First-principles data

AuCu3Ba4As4 (space group #44) by PBEsol => formation energy -0.80 eV per atom
Ti5Ge3 (space group #193), gold incorporated on the titanium sublattice (15-fold site), 1 in 20 by PBEsol => substitutional energy 1.32 eV
Zn2CdMgO4 (space group #65), nitrogen incorporated on the oxygen sublattice (next to 2 Cd, 2 Mg and 2 Zn), 1 in 16 by r²SCAN+D4 => net magnetic moment of the simulation cell (spin only) 1 μ_B, largest local magnetic moment (spin contribution) 0.590 μ_B
Co3Si (001) (space group #63), 10.9 Å film by r2SCAN => N(E) within ~0.2 eV of EF 0.516 states/eV per atom, largest local magnetic moment (spin contribution) 2.007 μ_B
PrKS2 (space group #166) by PBEsol => Fermi-surface average of vF 0.464 10⁵ m/s, DOS spin polarization near EF 100 %, largest local magnetic moment (spin contribution) 1.977 μ_B
ScY12La3 (space group #123), neutral scandium-on-lanthanum antisite (site 2 of 2), 32-atom cell, from the pure elements by PET-MAD-S 1.6 (machine-learned potential) => energy of formation 0.33 eV
Sn3AgZr5 (space group #193), gold incorporated on the silver sublattice, 1 in 4 by PBEsol => N(E) within ~0.4 eV of EF 0.737 states/eV per atom
RuSc6Te2 (space group #189) by r2SCAN => N(E) within ~0.4 eV of EF 0.900 states/eV per atom
Ni4Pt3CoFe (space group #8) by EAM (force field) => V/N 11.9 Å3/atom
ordered Sn0.5Ge0.5O2 (001) (space group #12), 22.3 Å film by r²SCAN+D3(BJ) => IP 8.63 eV
Pt12Cr3Mn (space group #229) by r2SCAN => calculated E_gap 0.00 eV
Al2BaS2Se2 (space group #66) by WC (remark: doubtful) => me* 0.72 mₑ